DFT results

Crystal & Case & Method & Remark & Result \\
\hline
aqueous silicon nitride etch step in which water breaks the Si-N bond of the model cluster Si(NHSiH3)2F-NHSiH3 with the help of ethylene diamine & 3 additional explicit water molecules, 1 M etchant, associative mechanism & ωB97M-V/C-PCM//B3LYP-D4 & this method missed its lab check; in ωB97M-V/SMD it lies below a neighboring minimum, so is no barrier from that side & Gibbs free energy of the second transition state (H transfer) relative to the separated reactants at 25 °C 29.2 kJ mol⁻¹ \\
aqueous-phase Si–F bond scission in Si(OH)3-F by water (aided by H3PO4) & 3 additional explicit water molecules, 1 M etchant, associative mechanism & r²SCAN-D4/SMD//B3LYP-D4 & this method missed its lab check; in ωB97M-V/SMD it lies below a neighboring minimum, so is no barrier from that side & Gibbs free energy of the second transition state (H transfer) relative to the separated reactants at 25 °C 40.8 kJ mol⁻¹ \\
B(OH)2-OSi(OH)3 + H3O⁺ acid hydrolysis reaction in water (B-O cleavage, borosilicate glass cluster model) & 3 additional explicit water molecules, 1 M etchant, associative mechanism & PBE0-D3(BJ)/SMD//B3LYP-D4 & this method missed its lab check; in ωB97M-V/SMD it lies below a neighboring minimum, so is no barrier from that side; probably too high, as the hydronium must stay beside the bond & Gibbs free energy of the second transition state (H transfer) relative to the separated reactants at 25 °C 59.2 kJ mol⁻¹ \\
HF-mediated Si–N bond cleavage in the Si(NH2)3-NHSiH3 cluster model of SiN_x in water & 3 additional explicit water molecules, 1 M etchant, associative mechanism & PBE0-D3(BJ)/SMD//B3LYP-D4 & this method missed its lab check; in ωB97M-V/SMD it lies below a neighboring minimum, so is no barrier from that side & Gibbs free energy of the second transition state (H transfer) relative to the separated reactants at 25 °C 0.1 kJ mol⁻¹; ΔG(isolated reactants → Si–N cleavage TS4) at 25 °C -6.8 kJ mol⁻¹ \\